## LaRuSn<sub>2</sub> in Cmcm, orthorhombic
DFT (r2SCAN) results
DOS at the Fermi level (SOC included): 0.51 per eV per atom

## LaAu2Bi in Fm-3m
r2SCAN+rVV10 results
DOS at the Fermi level (SOC included): 0.32 per eV per atom

## TiPd<sub>12</sub>Sn<sub>3</sub> in P4/mmm, tetragonal
DFT (r2SCAN) results
DOS at the Fermi level (SOC included): 0.24 per eV per atom

## BaSnBi in Immm, orthorhombic
r2SCAN+rVV10 results
DOS at the Fermi level (SOC included): 0.36 per eV per atom

## Sc<sub>4</sub>Mg<sub>3</sub>Bi in C2/m, monoclinic
DFT (r2SCAN) results
DOS at the Fermi level (SOC included): 0.78 per eV per atom

## Hf<sub>2</sub>Ni<sub>3</sub>CuAl<sub>2</sub> in P3m1, trigonal
DFT (r2SCAN) results
DOS at the Fermi level (SOC included): 0.29 per eV per atom
cohesive energy including spin-orbit coupling: 5.20 eV atom⁻¹

## LaPt<sub>3</sub>Al<sub>2</sub> in Cmcm, orthorhombic
DFT (r2SCAN) results
DOS at the Fermi level (SOC included): 0.50 per eV per atom
cohesive energy including spin-orbit coupling: 5.54 eV atom⁻¹

## AuGa in I4/mcm, tetragonal
DFT (r2SCAN) results
DOS at the Fermi level (SOC included): 0.18 per eV per atom